Crystal  Symmetry  lab value  Functional  Remark  Average electron effective mass [mₑ]
NaPt2Se3  R-3m, rhombohedral  -  r²SCAN+D3(BJ)  -  0.29
SrPtH2  R-3m, rhombohedral  -  r2SCAN  -  0.33
In3Ga2Tl2P7  R3m, rhombohedral  -  r2SCAN  -  0.04
Au2SiS3  Cmc2_1, orthorhombic  -  LMBJ  -  0.55
Rb6Cl2IBr3  C2, monoclinic  -  rev-vdW-DF2  -  0.38
MgSc2O4  Cmce, orthorhombic  -  HLE17  -  1.62
NaInGa2S4  I4/m  -  r2SCAN  -  0.50
Zn7Se3Te4  R3m, rhombohedral  -  r2SCAN  -  0.13
Be3Cd3S5Se  P3m1, trigonal  -  PBEsol  -  0.25
Al2InGaNSb3  Amm2, orthorhombic  -  HSE06  doubtful  0.58
Be2Zn3S4Te  R3m, rhombohedral  -  r2SCAN  -  0.24
HfPtSn2S8  C2/m  -  PBEsol  doubtful  0.39
MgCu2SiSTe3  Cm, monoclinic  -  LDA  doubtful  0.16
KTlH2Br4  I422  -  PBEsol  doubtful  0.40
CdZn3S3Te  P3m1, trigonal  -  r²SCAN+rVV10  -  0.16
GaAl2NP2  Imm2, orthorhombic  -  r2SCAN  -  0.20
FrBaF3  R3c, rhombohedral  -  N12  -  0.45
SbP5  Cm, monoclinic  -  rev-vdW-DF2  doubtful: two programs disagree under rev-vdW-DF2  0.35
GaB2N2P  I-4m2  -  TM  doubtful  0.40
LuAlNb2O8  Cm, monoclinic  -  PBEsol  -  1.22
LiLa2NbO6  R3, rhombohedral  -  TASK  doubtful  2.32
InGaSb2  Cm, monoclinic  Ga0.5In0.5Sb (alloy, F-43m): electron mass = 0.058 m_e (polycrystal, 5.7e+18 carriers per cm³, 300 K, n-type)  HSE06  -  0.02
SnGe3S8  C2, monoclinic  -  PBEsol  -  0.41
Ca3In2O6  I4/mmm, tetragonal  -  HSE06  -  0.34